Computed values

We ran rev-vdW-DF2//r2SCAN+rVV10 on the reaction Hf(NMe2)4 → HfC8H24N4(H)* (in which the surface's O-H bond parts, with what it took from the surface in brackets; Hf(NMe2)4 = tetrakis(dimethylamido)hafnium) at a full inhibitor layer of 1-hexyne (bound by BuCCH + OH* → C6H9* + H2O; 5.0 per nm²) on a-HfO2 slab with 6.7 surface OH per nm² (lateral cell area: 1.19 nm²) (remark: not checked against measurements; a product has no bond to the surface, and might desorb; one patch of a glass that a learned potential made; the inhibitors move aside, over an unknown barrier) and found that its reaction energy to the adsorbed products, relative to the separated reactants is 2.15 eV.
When the reaction C8H20NSi* → CH2* + C7H18NSi* at a full inhibitor layer of butyl(dimethylamino)dimethylsilane (bound by SiMe2(nBu)(NMe2) → SiC8H20N* + ½ H2; 2.0 per nm²) on clean (110) surface of tungsten (lateral cell area: 1.48 nm²) is calculated with rev-vdW-DF2//r2SCAN+rVV10 (remark: r2SCAN+rVV10 missed its lab check on layers' densities and losses; the products may lie far above their lowest places), the reaction energy to the adsorbed products is -0.82 eV.
We ran rev-vdW-DF2//r2SCAN+rVV10 on the reaction [C2H3O2]* + HfCl4 → Cl* + [C2H3O2]HfCl3* at a full inhibitor layer of acetic acid (bound by AcOH + OH* → C2H3O2* + H2O; 4.5 per nm²), less one molecule per cell, on m-ZrO2(-111) hydroxylated with 4.5 bridging OH nm⁻² (lateral cell area: 1.33 nm²) (remark: not checked against measurements; in the adsorbed product the ligand only bridges to the surface) and found that its reaction energy to the adsorbed products, relative to the separated reactants is -2.10 eV.
We ran ωB97M-V//r2SCAN+rVV10 on the reaction C2H3O2* + N2H4 → AcOH + NHNH2* at a full inhibitor layer of acetic acid (bound by AcOH + OH* → C2H3O2* + H2O; 0.7 per nm²) on model SiOCH: methylated a-SiO2, 2.8 Si-CH3 nm⁻², 1.4 OH nm⁻² (lateral cell area: 1.45 nm²) (remark: r2SCAN+rVV10 missed its lab check on layers' densities and losses; one patch of a glass that a learned potential made; the slab may have a lower form) and found that its reaction energy to the adsorbed products, relative to the separated reactants is -0.04 eV, its reaction energy from the separated reactants to the separated products is 0.44 eV and its byproduct desorption energy, E_des is 0.48 eV.
We ran optB88-vdW//r2SCAN+rVV10 on the reaction CoCp2 → Co(C5H5)* + C5H5* (CoCp2 = bis(cyclopentadienyl)cobalt) on pristine TiN(100) (lateral cell area: 1.16 nm²) (remark: not checked against measurements; a structure isn't fully relaxed; its electronic state is in doubt) and found that its ΔE_rxn (separated reactants → adsorbed products, surface annealed) is -2.84 eV.
We ran rev-vdW-DF2//r2SCAN+rVV10 on the reaction Ru(PhEt)(Et-chd) → C16H21Ru* + H* (by C-H scission; Ru(PhEt)(Et-chd) = (1-ethyl-1,4-cyclohexadiene)(ethylbenzene)ruthenium) on clean (111) surface of copper (lateral cell area: 1.48 nm²) (remark: not checked against measurements) and found that its reaction energy to the adsorbed products, relative to the separated reactants is -0.18 eV.
When the reaction Ir(MeCp)(chd) → Ir(MeCp)* + chd* (Ir(MeCp)(chd) = (1,3-cyclohexadiene)(methylcyclopentadienyl)iridium) on clean (0001) surface of ruthenium (lateral cell area: 1.01 nm²) is calculated with rev-vdW-DF2//r2SCAN+rVV10 (remark: not checked against measurements), the ΔE_rxn (separated reactants → adsorbed products, surface annealed) is -3.75 eV.
When the reaction Si-H* + Si3H8 → Si-SiH2(SiH3)* + SiH4 on hydrogen-terminated silicon (110) surface with one H atom on each topmost Si (lateral cell area: 1.25 nm²) is calculated with optB88-vdW//r2SCAN+rVV10 (remark: not checked against measurements), the reaction energy to the adsorbed products, relative to the separated reactants is -0.59 eV, the reaction energy from the separated reactants to the separated products is -0.33 eV and the byproduct desorption energy, E_des is 0.26 eV.